Simulation summary

Within anisotropic Eliashberg theory in r2SCAN, the thallium palladium telluride Tl<sub>2</sub>PdTe<sub>3</sub> in #164 is found to have a superconducting temperature by anisotropic Eliashberg theory in r2SCAN of 2.7 K.
Cd(OH)Br in #160 was studied in r2SCAN+rVV10, where its formation energy equals -1.16 eV per atom.
the potassium selenide K<sub>2</sub>Se<sub>2</sub> in #64 was studied in r2SCAN+rVV10, where its volume equals 32.8 Å³ per atom.
Within r²SCAN, the zirconium arsenide Zr<sub>3</sub>As in #82 is found to have a density of 6.94 g/cm³, an energy above competing phases of 16 meV/atom, a cohesive energy of 5.80 eV/atom and a states at Fermi level of 0.52 per eV per atom.
LiCuTeBr6 in R3 was studied in r2SCAN+D4, averaged at 300 K, where its mean hole mass equals 4.94 mₑ.
Zr<sub>2</sub>NH<sub>2</sub> in #164 was studied in r2SCAN+rVV10, where its density equals 6.47 g/cm³, its energy above competing phases equals -6 meV/atom, its cohesive energy equals 5.49 eV/atom and its states at Fermi level equals 0.33 per eV per atom.
Within r²SCAN, YTiNbO6 in P21/m is found to have a formation energy of -3.40 eV per atom.
Within r²SCAN, the copper indium tin sulfide Cu<sub>3</sub>In<sub>7</sub>Sn<sub>2</sub>S<sub>16</sub> in #25 (remark: without LO-TO splitting) is found to have a highest zone-center phonon of 365 cm⁻¹.
Dy5ZrS8 in Immm was studied in PBEsol, where its shear modulus equals 46 GPa and its Young's modulus equals 115 GPa.
Within RPBE against the same mixture, the tantalum niobium boride TaNbB<sub>4</sub> in #47 (compare: mixture) is found to have an energy in RPBE above the mixture of its competing phases of 25 meV per atom.
Within r2SCAN+rVV10, Li2Sr2SbP in P-6m2 is found to have a volume of 24.9 Å³ per atom.
Within r2SCAN+rVV10, PtTe in P-3m1 is found to have a formation energy of -0.29 eV per atom.
SrCuScSe3 in Cmcm was studied in HSE06, where its theoretical band gap equals 1.55 eV.
the Nb-Be compound Nb<sub>3</sub>Be<sub>2</sub> in #127 was studied in PBE, where its formation energy equals -0.13 eV per atom.
Within r2SCAN, of the electrons alone, at long wavelengths, the potassium lithium vanadium oxide K<sub>2</sub>LiVO<sub>4</sub> in #82 is found to have a refractive index of 1.681 and a birefringence of 0.015.
CsPO2Se in P-1 was studied in r2SCAN+rVV10, where its formation energy equals -1.85 eV per atom.